Formula, System, Theory, Remark, "In 3d chemical shift in binding energy, referenced to the average of all In sites in the defect-free film [eV]"
amorphous In-Zn-O with In:Zn = 2:1, "In atom (neighbours O at 2.12, 2.16, 2.16 and 2.20 Å; H at 1.82 Å; nearest metal In at 3.24 Å; 1.82 Å from the defect) at an O vacancy holding two H (charge 0; as two H on metals; the missing O was bonded to 4 In; nearest metals In at 1.7 Å, In at 2.4 Å, In at 2.4 Å, In at 2.8 Å and Zn at 3.7 Å)", r2SCAN ΔSCF, not checked against measurements; a learned potential made the glass; includes a lasting rearrangement of the glass, 0.06